Computed values

Task: estimate the r2SCAN result for Ba<sub>2</sub>SrZn<sub>3</sub> in No. 123.
Answer: real part of the dielectric function at 633 nm -5.9 and absorptive part ε<sub>2</sub> of the complex permittivity for 633 nm light 12

Q: What does r2SCAN give for BaPd<sub>4</sub>As<sub>2</sub> in No. 65?
A: The real part of the dielectric function at 633 nm is 1.1 and the absorptive part ε<sub>2</sub> of the complex permittivity for 633 nm light is 12.

Q: What does r2SCAN give for ScNbRuRh in No. 216?
A: The real part of the dielectric function at 633 nm is 3.1 and the absorptive part ε<sub>2</sub> of the complex permittivity for 633 nm light is 19.

Q: What does r2SCAN give for Zr<sub>4</sub>Ni<sub>2</sub>Ga<sub>5</sub> in No. 10?
A: The real part of the dielectric function at 633 nm is 5.4 and the absorptive part ε<sub>2</sub> of the complex permittivity for 633 nm light is 23.

Task: estimate the r2SCAN result for Hf12In3Al in P4/mmm.
Answer: real part of the dielectric function at 633 nm -8.5 and absorptive part ε<sub>2</sub> of the complex permittivity for 633 nm light 25

Q: What does r2SCAN give for Ba<sub>2</sub>AuSn in No. 11?
A: The real part of the dielectric function at 633 nm is 1.7 and the absorptive part ε<sub>2</sub> of the complex permittivity for 633 nm light is 10.

Q: What does r2SCAN give for HoRhIn in No. 189?
A: The real part of the dielectric function at 633 nm is -0.18 and the absorptive part ε<sub>2</sub> of the complex permittivity for 633 nm light is 13.

Q: What does r2SCAN give for Pd3Cd2In2 in R-3m?
A: The real part of the dielectric function at 633 nm is -13 and the absorptive part ε<sub>2</sub> of the complex permittivity for 633 nm light is 6.2.

Q: What does r2SCAN give for LaPdAuGe<sub>2</sub> in No. 129?
A: The real part of the dielectric function at 633 nm is 0.56 and the absorptive part ε<sub>2</sub> of the complex permittivity for 633 nm light is 15.

Task: estimate the r2SCAN result for Sc<sub>3</sub>AsSe<sub>2</sub> in No. 71.
Answer: real part of the dielectric function at 633 nm 2.4 and absorptive part ε<sub>2</sub> of the complex permittivity for 633 nm light 2.9

Q: What does r2SCAN give for ScZr<sub>12</sub>Zn<sub>3</sub> in No. 123?
A: The real part of the dielectric function at 633 nm is -7.1 and the absorptive part ε<sub>2</sub> of the complex permittivity for 633 nm light is 21.

Q: What does r2SCAN give for La2Pd4GeSb3 in P-4m2?
A: The real part of the dielectric function at 633 nm is 1.9 and the absorptive part ε<sub>2</sub> of the complex permittivity for 633 nm light is 16.